Crystal & Symmetry & System & Functional & Remark & Result \\
\hline
Ta2N & P-31m & P trapped at a vacancy of Ta, P next to 5 Ta and 1 N, host N displaced off the lattice sites & DFT-r2SCAN & rough, from a coarse k-mesh & relaxation volume 5.3 Å³ \\
monoclinic zirconia & P2$_{1}$/c, #14 & vacancy–gallium complex (Vac$_{\mathrm{O}}$–Ga$_{\mathrm{Zr}}$), lowest-energy structure taken separately for each charge & DD-r2SCAN & not checked against measurements & relaxation volume (charge -1, Fermi level at the valence band top) -0.2 Å³; relaxation volume (charge -1, Fermi level at the conduction band bottom) -0.5 Å³; slope of the formation energy with tensile biaxial strain in the (001) plane (charge -1, Fermi level at the valence band top) 77 meV/%; slope of the formation energy with tensile strain under uniaxial stress along [100] (charge -1, Fermi level at the valence band top) -28 meV/% \\
zinc telluride (ZnTe) & F$\bar{4}$3m, #216 & titanium-for-zinc substitution (Ti$_{\mathrm{Zn}}$), lowest-energy structure taken separately for each charge & DD-r2SCAN & not checked against measurements & relaxation volume (charge +1, Fermi level at the valence band top) 13.0 Å³; relaxation volume (charge +1, Fermi level at the conduction band bottom) 29.9 Å³; slope of the formation energy with tensile biaxial strain in the (001) plane (charge +1, Fermi level at the valence band top, minimum over orientations) -44 meV/%; slope of the formation energy with tensile biaxial strain in the (001) plane (charge +1, Fermi level at the valence band top, maximum over orientations) -25 meV/%; slope of the formation energy with tensile strain under uniaxial stress along [110] (charge +1, Fermi level at the valence band top, minimum over orientations) -22 meV/%; slope of the formation energy with tensile strain under uniaxial stress along [110] (charge +1, Fermi level at the valence band top, maximum over orientations) -13 meV/% \\
zinc-blende indium phosphide & F$\bar{4}$3m, #216 & silver-for-indium substitution (Ag$_{\mathrm{In}}$), lowest-energy structure taken separately for each charge & DFT-r2SCAN & - & relaxation volume (charge -2, Fermi level at the valence band top) -4.5 Å³; relaxation volume (charge -2, Fermi level at the conduction band bottom) -31.9 Å³; slope of the formation energy with tensile biaxial strain in the (001) plane (charge -2, Fermi level at the valence band top) 17 meV/%; slope of the formation energy with tensile strain under uniaxial stress along [110] (charge -2, Fermi level at the valence band top) 9 meV/% \\
sapphire (alumina) & - & copper–carbon complex (Cu$_{\mathrm{i}}$–C$_{\mathrm{O}}$), lowest-energy structure taken separately for each charge & DFT-HSE06 & the spin is unsure; not checked against measurements & relaxation volume (charge +1, Fermi level at the valence band top) 15.0 Å³; relaxation volume (charge +1, Fermi level at the conduction band bottom) 23.2 Å³ \\
carbon (C) & Fd$\bar{3}$m, #227 & carbon–beryllium complex (C$_{\mathrm{i}}$–Be$_{\mathrm{C}}$), lowest-energy structure taken separately for each charge & HSEsol & the spin is unsure & relaxation volume (charge -2, Fermi level at the valence band top) 13.3 Å³; relaxation volume (charge -2, Fermi level at the conduction band bottom) 11.6 Å³; slope of the formation energy with tensile biaxial strain in the (001) plane (charge -2, Fermi level at the valence band top, minimum over orientations) -1064 meV/%; slope of the formation energy with tensile biaxial strain in the (001) plane (charge -2, Fermi level at the valence band top, maximum over orientations) -377 meV/%; slope of the formation energy with tensile strain under uniaxial stress along [110] (charge -2, Fermi level at the valence band top, minimum over orientations) -545 meV/%; slope of the formation energy with tensile strain under uniaxial stress along [110] (charge -2, Fermi level at the valence band top, maximum over orientations) -161 meV/% \\
cobalt (Co) & Fm$\bar{3}$m, #225 & vacancy-trapped argon, ferromagnetic state, Ar–Co coordination number 12 & RPBE & rough, from a coarse k-mesh & relaxation volume 11.9 Å³ \\
wurtzite ZnO & P63mc & Se on O's site, in its lowest form at each charge & DFT-r2SCAN & not checked against measurements & relaxation volume (charge 0) 15.4 Å³; slope of the formation energy with tensile biaxial strain in the (001) plane (charge 0) -137 meV/%; slope of the formation energy with tensile strain under uniaxial stress along [100] (charge 0) -36 meV/% \\
bixbyite indium oxide & Ia$\bar{3}$, #206 & oxygen–gallium complex (O$_{\mathrm{i}}$–Ga$_{\mathrm{In}}$), lowest-energy structure taken separately for each charge & DFT-HSE06 & not checked against measurements & relaxation volume (charge 0) -0.2 Å³; slope of the formation energy with tensile biaxial strain in the (001) plane (charge 0, minimum over orientations) -16 meV/%; slope of the formation energy with tensile biaxial strain in the (001) plane (charge 0, maximum over orientations) 32 meV/%; slope of the formation energy with tensile strain under uniaxial stress along [110] (charge 0, minimum over orientations) -38 meV/%; slope of the formation energy with tensile strain under uniaxial stress along [110] (charge 0, maximum over orientations) 29 meV/% \\
cubic Y2O3 & Ia-3 & Hf on Y's site next to Si on Y's site, in its lowest form at each charge & DD-r2SCAN & not checked against measurements & relaxation volume (charge 0) -10.3 Å³; slope of the formation energy with tensile biaxial strain in the (001) plane (charge 0, minimum over orientations) 24 meV/%; slope of the formation energy with tensile biaxial strain in the (001) plane (charge 0, maximum over orientations) 151 meV/%; slope of the formation energy with tensile strain under uniaxial stress along [110] (charge 0, minimum over orientations) -45 meV/%; slope of the formation energy with tensile strain under uniaxial stress along [110] (charge 0, maximum over orientations) 140 meV/% \\
bcc Fe & Im-3m & Cd on Fe's site & RPBE & this method missed its lab check & relaxation volume 11.9 Å³; slope of the formation energy with tensile biaxial strain in the (110) plane -145 meV/%; slope of the formation energy with tensile strain under uniaxial stress along [100] -39 meV/% \\
cubic gallium arsenide & - & manganese at an interstitial site (Mn$_{\mathrm{i}}$), at the energy minimum of the migration path & DFT-PBEsol & a rival form or path lies close; the same calculation in r2SCAN missed its lab check & relaxation volume (charge +1, Fermi level at the valence band top) 13.8 Å³; relaxation volume (charge +1, Fermi level at the conduction band bottom) 30.9 Å³ \\